Simulation summary

According to mBEEF, Sr2Cd3O5 [Immm] (remark: doubtful: so small a gap may close between the k-points) has a calculated band gap of 0.09 eV.
At the HSE12 level, MoHf2 [Cmcm] (+2% uniaxial strain along [010], other dimensions held) shows a calculated band gap of 0.00 eV.
At the DFT-r2SCAN level, SnGeSi [P-3m1] (+4.5% biaxial strain in the (0001) plane, other dimensions held) shows a calculated band gap of 0.00 eV.
According to HISS+SOC, SnGe5Si2 [Cmm2] (+3% biaxial strain in the (001) plane) (remark: doubtful) has a calculated band gap of 0.40 eV.
At the DFT-r2SCAN level, GaZrSc2 [Pmmm] shows a calculated band gap of 0.00 eV.
According to DFT-HSE06, SnMo4PN2 [P-6m2] has a calculated band gap of 0.00 eV.
At the DFT-PBEsol level, Ag2CuAl3 [Pm] shows a calculated band gap of 0.00 eV.
At the r2SCAN0 level, ZnPb2O3 [Immm] shows a calculated band gap of 2.49 eV.